NbOI2-type NbOCl2 monolayer, at +2% strain along the halogen-bridged axis with the other axis held, in a form with no polar shift, on the polar form's lattice
functional: DFT (LDA)
remark: not checked against measurements
energy relative to the polar form: 2.33 meV per 8-atom cell